Computed values

AlSb (space group F-43m) doped with 2.7×10²⁰ cm⁻³ Mg occupying 1.56% of the Al sublattice, neutral dopant repeated periodically, cell clamped at the dopant-free r2SCAN+rVV10 lattice, SO coupling ignored by LAK on r²SCAN geometries (remark: the same calculation in HSE06 missed its lab check) => optical effective mass of the holes 0.431 m_e, unscreened plasma energy 0.926 eV
AlAs (space group F-43m) doped with 6.8×10²⁰ cm⁻³ Si occupying 3.12% of the As sublattice, without spin-orbit coupling, periodic arrangement of neutral dopant atoms, undoped bulk r2SCAN cell dimensions by r²SCAN (remark: the same calculation in HSE06 missed its lab check) => optical effective mass of the holes 0.554 m_e, unscreened plasma energy 1.30 eV
AlP (F-43m) with Mg on 3.12% of the Al sites (7.6×10²⁰ cm⁻³), periodic array of neutral dopants, at the undoped r2SCAN lattice, no spin-orbit coupling by r²SCAN (remark: the same calculation in HSE06 missed its lab check) => optical effective mass of the holes 0.691 m_e, unscreened plasma energy 1.23 eV